TPSS gives hexagonal WSeTe (P-6m2) a calculated minimum vertical band gap of 0.724 eV.